DFT results

Calculations on Al2ZrSn4O13(10-1) surface (P2/m, #10) with r²SCAN yield an E_vac − EF of 6.8 eV. Calculations on CdScHf2N2 (P6_3/mmc, #194) with r²SCAN yield a mean atomic volume of 15 Å³ per atom. With r²SCAN, we obtain for Ca3(BO3)2 (R-3c) a density of 3.13 g/cc, an energy relative to the most stable decomposition products of -52 meV atom⁻¹ and a cohesive energy of 6.39 eV/atom. In the lab, it shows a density of 3.11 g/cm³ (takedaite, calculated from cell, X-ray). With r2SCAN+rVV10, we obtain for CNS2F5(11-1) surface (P-1, #2) a surface energy σ of 0.1 J/m^2. With HSE, we obtain for 8H-silicon carbide a calculated direct band gap of 4.45 eV, a density of 3.24 g/cc and an energy relative to the most stable decomposition products of -274 meV atom⁻¹. When SiC (3C, F-43m) is measured, the smallest direct gap is 6.0 eV (298 K). When SiC (alpha, P63mc) is measured, the density is 3.15 g/cm³ (single crystal). With r2SCAN+rVV10, we obtain for Mo2Te3Se (R3m, #160) a mean atomic volume of 24 Å³ per atom. With r2SCAN+rVV10, we obtain for LiCrTe2 (R-3m, #166) an incompressibility of 42 GPa. With r2SCAN+rVV10, we obtain for CrIn2SnAs4(110) surface (I-42m, #121) a surface energy σ of 0.7 J/m^2. Calculations on Se8S (C2) with r2SCAN+rVV10 yield a density of 4.60 g/cc, an energy relative to the most stable decomposition products of 8 meV atom⁻¹ and a cohesive energy of 2.74 eV/atom. With r²SCAN, we obtain for Nb4ZnC2 (P63/mmc) a formation enthalpy of -0.5 eV/atom. With r²SCAN, we obtain for ScAlO3 (R3c) a formation enthalpy of -3.5 eV/atom. With r2SCAN+rVV10, we obtain for KMg4Te4I (P2_13, #198) an incompressibility of 27 GPa. With r²SCAN, we obtain for AcRh2Si2(011) surface (P2_1/c, #14) a surface energy σ of 1.3 J/m^2. Calculations on GeSi4H2I (C2/m, #12) with r2SCAN+rVV10 yield a shear modulus G of 18 GPa and a Young's modulus E of 44 GPa. With r²SCAN, we obtain for orthorhombic Mn2B (Fddd) a formation enthalpy of -0.3 eV/atom. Experimentally, Mn2B (tetragonal, I4/mcm) has a formation enthalpy of -91.6 kJ/mol (298 K). With r²SCAN, we obtain for CaLaLuO2F4 (P3m1, #156) an incompressibility of 116 GPa. Calculations on Y2BiO2(001) surface (I4/mmm, #139) with r²SCAN yield an E_vac − EF of 5.3 eV. Calculations on Ba4Al9 (I4/mmm) with r²SCAN yield a mean atomic volume of 31 Å³ per atom. With r2SCAN+U+rVV10, we obtain for MnHAsO3 (P-31m, #162) a density of 3.42 g/cc and an energy relative to the most stable decomposition products of 9 meV atom⁻¹. With r²SCAN, we obtain for KNa2AuO2(011) surface (Pnnm, #58) a surface energy σ of 0.6 J/m^2. With r2SCANh, we obtain for NaReN2 (P-6m2, #187) a formation enthalpy of -0.5 eV/atom. With r2SCAN+rVV10, we obtain for PdGaF7 (P-1, #2) a formation enthalpy of -2.0 eV/atom. With r²SCAN, we obtain for RbNaCaLu4O8 (P2/c) a density of 6.85 g/cc, an energy relative to the most stable decomposition products of 26 meV atom⁻¹ and a cohesive energy of 6.22 eV/atom. Calculations on calcium tungstate (CaWO4) (P2/c, #13) with HSE yield a calculated direct band gap of 5.15 eV and a calculated band-gap energy (incl. SOC) of 4.95 eV. With HSE, we obtain for c-Zr3N4 (I-43d) a formation enthalpy of -1.6 eV/atom. Calculations on CoNi (R-3m, #166) with r²SCAN yield a mean atomic volume of 11 Å³ per atom. Calculations on Cs3K(SO4)Te (Pmc21) (ion: Cu, by: interstitial, directions: 1) with HSE06 (on a learned potential's structures, which DFT didn't relax again where its forces were small, with any size correction from that potential's own relaxations, and in HSE06's lattice) yield a HSE06-calculated migration energy Em of Cu_i along the easiest route of 1.23 eV. Calculations on Sr3Mg3Al8(012) surface (Immm, #71) with r²SCAN yield an E_vac − EF of 3.4 eV. Calculations on IrAl3 (P6_3/mmc, #194) with r²SCAN yield a mean atomic volume of 15 Å³ per atom. With vdW-DF-cx, we obtain for boron monoselenide (BSe) (R3m, #160) a formation enthalpy of -0.2 eV/atom. With r2SCAN+rVV10, we obtain for TlMoS2 (P6_3/mmc, #194) a density of 7.53 g/cc, an energy relative to the most stable decomposition products of 46 meV atom⁻¹, a cohesive energy of 4.32 eV/atom and a total density of states (TDOS) at EF of 0.47 per eV per atom. With HSE, we obtain for Ac2MgGeO6 (C2/m, #12) a formation enthalpy of -2.9 eV/atom.